Simulation summary

Bismuth-site lead in cubic IrBiSe (P213) (substitution level 1/8) was studied in PBEsol (remark: doubtful), where its energy of substitution equals 0.63 eV.
A neutral Se-on-Au antisite in Cs5AuO2Se (P4/mmm) (36-atom cell) was studied in DD-r2SCANH, where its total magnetization of the cell equals 1 Bohr magnetons and its maximum site-projected spin moment equals 0.253 Bohr magnetons.
tetragonal ScPt5Zn4 (P4/mmm) was studied in HSE06 (remark: doubtful: it includes the strain energy of another functional's geometry), where its formation energy per atom equals -0.85 eV atom⁻¹.
Within PBEsol, orthorhombic Co2PtNi4(100) (Imm2) (5.1 Å thick film) is found to have a mean nearest-neighbour distance of 2.388 Å, a film thickness (nucleus to nucleus) of 3.821 Å and a minimum interatomic distance of 2.352 Å.
Copper-site manganese (site 2 of 2) in monoclinic CaMg6Cu6 (C2/m) (substitution level 1/12) was studied in MACE-MPA-0 (machine-learned potential), where its energy of substitution equals 0.68 eV.
Within SevenNet-l3i5 (machine-learned potential), carbon-site boron (next to 3 Hf and 3 Zr) in rhombohedral Hf2Zr3C2N3 (R3m) (substitution level 1/8) is found to have an energy of substitution of 0.72 eV.
A (010)-oriented film of WPt3Ni (around 14 Å in thickness, indices relative to the ordered structure's axes) was studied in r²SCAN, where its E_vac − E_F equals 5.27 eV.
Tin-site nickel in rutile SnO2 (P42/mnm) (substitution level 1/8) was studied in PBEsol, where its calculated largest spacing between adjacent energy levels near the Fermi level equals 0.289 eV and its calculated ε(lowest unoccupied) − ε(highest occupied) equals 0.025 eV. In the lab, undoped SnO2 (rutile, P42/mnm) shows a band gap of 3.6 eV (single crystal).
Zinc-site cadmium in trigonal Zn2Al7 (P-31m) (substitution level 1/6) was studied in r²SCAN, where its energy of substitution equals 0.50 eV.
Within PBEsol, tetragonal Ti2Nb2CN3(110) (P4mm) (8.7 Å thick film) is found to have an E_vac − E_F of 3.19 eV.
Within HISS, S substituting for I in a sheet of Au2BrI (1 in 9) (remark: doubtful) is found to have an IP of 5.76 eV.
rhombohedral Cd2Zn2S3Se(11-20) (R3m) (10.0 Å thick film) was studied in r²SCAN, where its CBM depth below vacuum equals 3.98 eV.